Computed values

Calculations on a bilayer with GaS on top of PtO2 with r2SCAN+rVV10 with HSE06 band edges yield a CBM of GaS relative to PtO2 of 1.24 eV.
Calculations on a WC(11-20)/Ag3PS4(010) junction with r2SCAN+rVV10 (remark: this method failed a lab check: work of separation) yield an ideal work of separation (W_sep) of 2.26 J/m2.
With r2SCAN+rVV10 with HSE06 band edges, we obtain for the MgO(100)/YNiSb(110) interface, fit 3 a VBM of MgO relative to YNiSb of -3.64 eV and a CBM of MgO relative to YNiSb of 2.65 eV.
Calculations on P3221 SiO2(01-11) on F-43m CdS(110) with r2SCAN+rVV10 with HSE06 band edges yield a VBM of SiO2 relative to CdS of -2.22 eV and a CBM of SiO2 relative to CdS of 3.53 eV.
Calculations on Au(111) on Ca2Ge(100) with r2SCAN+rVV10 with HSE06 band edges (remark: this method failed a lab check: a barrier's change between two metals on one substrate) yield an n-type Schottky barrier of 0.726 eV and a p-type Schottky barrier of -0.0310 eV.
With r2SCAN+rVV10, we obtain for a NiTe2(0001)/Cu(111) junction, fit 2 an ideal work of separation (W_sep) of 1.63 J/m2, a minimum interfacial distance of 2.52 Å and a work function difference (NiTe2 minus Cu) of -0.222 eV.
Calculations on a TaO2(100)/TiSi2(010) (Fddd) junction with r2SCAN+rVV10 yield an ideal work of separation (W_sep) of 1.73 J/m2, a minimum interfacial distance of 1.74 Å and a work function difference (TaO2 minus TiSi2) of 0.821 eV.
Calculations on a bilayer with GeBi2Te4 on top of HfNCl with r2SCAN+rVV10 with HSE06 band edges (remark: this method failed a lab check: barrier for holes) yield a VBM of HfNCl relative to GeBi2Te4 of -2.17 eV.